DFT results

r2SCAN+rVV10 with HSE06 band edges predicts that a film of rock-salt NdTe(100) on cubic AlAs(100) (remark: this method failed a lab check: a barrier's change between two metals on one substrate; 4f levels left out) has an electron barrier of 0.532 eV and a hole barrier of 1.45 eV. r2SCAN+rVV10 with HSE06 band edges gives a film of hexagonal Ru(10-11) on rhombohedral ZnSnF6(01-12) (remark: this method failed a lab check: a barrier's change between two metals on one substrate) an electron barrier of 0.226 eV and a hole barrier of 6.10 eV. r2SCAN with HSE06 band edges gives a VSi2/SiGe(110) Schottky junction an electron barrier of 0.728 eV and a hole barrier of 0.306 eV. r2SCAN+rVV10 with HSE06 band edges gives a film of fcc Al(100) on cubic MgS(100) (remark: this method failed a lab check: a barrier's change between two metals on one substrate) an electron barrier of 1.72 eV and a hole barrier of 2.11 eV. r2SCAN with HSE06 band edges predicts that Sc3Si5 on AlGaAs2(001) (remark: this method failed a lab check: a barrier's change between two contacts on one III–V crystal; this method failed a lab check: a barrier's change between two nitrides or other such compounds on Si or Ge) has an electron barrier of 0.822 eV and a hole barrier of 0.917 eV. r2SCAN with hybrid band edges gives an amorphous Al0.5La0.5O0.91N0.39/4H-SiC gate stack (remark: a learned potential made the glass; this method failed a lab check: barrier for electrons) an electron barrier of 0.437 eV. r2SCAN+rVV10 with HSE06 band edges predicts that a film of hexagonal NbN(10-10) on trigonal CaMg2As2(10-11), lattice match 2 (remark: this method failed a lab check: a barrier's change between two metals on one substrate) has an electron barrier of 1.79 eV and a hole barrier of 0.0532 eV. r2SCAN+rVV10 with HSE06 band edges predicts that Ag(111) on top of YAlO3(100) has an electron barrier of 3.37 eV. r2SCAN+rVV10 with HSE06 band edges predicts that a film of fcc Au(110) on cubic CsAu(110) (remark: this method failed a lab check: a barrier's change between two metals on one substrate) has an electron barrier of 0.554 eV and a hole barrier of 0.516 eV. r2SCAN+rVV10 with HSE06 band edges predicts that Fm-3m Ni(100) on I4/mmm Ca4Sb2O(001) (remark: this method failed a lab check: a barrier's change between two metals on one substrate) has an electron barrier of 0.180 eV and a hole barrier of 1.18 eV. r2SCAN+rVV10 with HSE06 band edges gives a film of trigonal Ag2F(10-10) on cubic AlAs(110) (remark: this method failed a lab check: a barrier's change between two metals on one substrate) an electron barrier of 1.45 eV and a hole barrier of 0.530 eV. r2SCAN+rVV10 with HSE06 band edges predicts that a film of cementite-type Cr3C(001) on orthorhombic Ba2ZnAs2(110) (remark: this method failed a lab check: a barrier's change between two metals on one substrate) has an electron barrier of 0.649 eV and a hole barrier of 0.467 eV. r2SCAN+rVV10 with HSE06 band edges predicts that P21/m ZrTe3(001) on P63/mmc BaAgP(11-20), fit 2 (remark: this method failed a lab check: a barrier's change between two metals on one substrate) has an electron barrier of 0.583 eV and a hole barrier of 0.152 eV. r2SCAN+rVV10 with HSE06 band edges gives a film of hexagonal TaS2(0001) on monoclinic Ba3As14(011) (remark: this method failed a lab check: a barrier's change between two metals on one substrate) an electron barrier of 1.14 eV and a hole barrier of 0.619 eV. r2SCAN with HSE06 band edges gives a ScSi/ZnSe(110) Schottky junction (remark: this method failed a lab check: a barrier's change between two contacts on one III–V crystal; this method failed a lab check: a barrier's change between two nitrides or other such compounds on Si or Ge) an electron barrier of 0.390 eV and a hole barrier of 1.90 eV. r2SCAN+rVV10 with HSE06 band edges gives a film of δ-NbN(100) on tetragonal PrOCl(001) (remark: this method failed a lab check: a barrier's change between two metals on one substrate; 4f levels left out) an electron barrier of 1.11 eV and a hole barrier of 4.79 eV. r2SCAN+rVV10 with HSE06 band edges gives a film of hexagonal NbSe2(0001) on SiO2(110) (I-42d) (remark: this method failed a lab check: a barrier's change between two metals on one substrate) an electron barrier of 3.46 eV and a hole barrier of 4.37 eV. r2SCAN+rVV10 with HSE06 band edges gives a film of bcc Nb(110) on orthorhombic Al4CO4(110), lattice match 2 (remark: this method failed a lab check: a barrier's change between two metals on one substrate) an electron barrier of 2.07 eV and a hole barrier of 3.14 eV. r2SCAN+rVV10 with HSE06 band edges predicts that In(101) on CeO2(110) (fluorite structure) has an electron barrier of 0.882 eV. r2SCAN+rVV10 with HSE06 band edges predicts that a film of fcc Cu(111) on monoclinic Ga2Se3(010), lattice match 2 (remark: this method failed a lab check: a barrier's change between two metals on one substrate) has an electron barrier of 0.803 eV and a hole barrier of 1.25 eV. r2SCAN with HSE06 band edges gives TiN on Ga2AsSb(001) (remark: this method failed a lab check: a barrier's change between two contacts on one III–V crystal; this method failed a lab check: a barrier's change between two nitrides or other such compounds on Si or Ge) an electron barrier of 0.393 eV and a hole barrier of 0.0182 eV. r2SCAN+rVV10 with HSE06 band edges predicts that a film of orthorhombic CuTe(001) on trigonal CaCd2Sb2(0001) (remark: this method failed a lab check: a barrier's change between two metals on one substrate) has an electron barrier of 0.916 eV and a hole barrier of -0.337 eV. r2SCAN with hybrid band edges gives an amorphous Ta0.7Al0.3O2.2/4H-SiC gate stack (remark: a learned potential made the glass; this method failed a lab check: barrier for electrons) an electron barrier of 0.314 eV. r2SCAN+rVV10 with HSE06 band edges predicts that a film of 1T-PtTe2(0001) on monoclinic SrSiO3(11-1) (remark: this method failed a lab check: a barrier's change between two metals on one substrate) has an electron barrier of 2.79 eV and a hole barrier of 3.67 eV.